- LiSi₂P₃ (Imm2), under +1.5% shear between [001] and [100]: SevenNet-l3i5 (machine-learned potential) wavenumber of the lowest-lying optical phonon at the Brillouin zone centre (negative if imaginary) 99.51 1/cm
- L10 PtCo, [001] axis strained uniaxially by +1%: r²SCAN wavenumber of the lowest-lying optical phonon at the Brillouin zone centre (negative if imaginary) 152.6 1/cm
- W₂Nb₂CN₃ (Pm): PBEsol wavenumber of the lowest-lying optical phonon at the Brillouin zone centre (negative if imaginary) 169.2 1/cm, electron-phonon coupling strength λ 0.246, electron mean free path at room temperature 11.60 nm
- Ag₂Te₂Se (C2/m), under +1.2% shear between [100] and [010]: r²SCAN wavenumber of the lowest-lying optical phonon at the Brillouin zone centre (negative if imaginary) 42.21 1/cm
- Ge₂Y₂S₅ (P-3m1): rVV10 wavenumber of the lowest-lying optical phonon at the Brillouin zone centre (negative if imaginary) -79.08 1/cm
- ZnNi₂V (P4/mmm): PBEsol wavenumber of the lowest-lying optical phonon at the Brillouin zone centre (negative if imaginary) 152.1 1/cm, ab-plane electron-phonon resistivity at room temperature 13.78 micro-ohm cm, ρph(300 K) along c 9.796 micro-ohm cm, electron-phonon coupling strength λ 0.269, electron mean free path at room temperature 8.790 nm
- In₃Pd₂ (P-3m1), ε_biax = -2.4% in the (0001) plane: r²SCAN wavenumber of the lowest-lying optical phonon at the Brillouin zone centre (negative if imaginary) 97.53 1/cm
- InHCl (I4/mmm), under 6 GPa: LDA wavenumber of the lowest-lying optical phonon at the Brillouin zone centre (negative if imaginary) 42.76 1/cm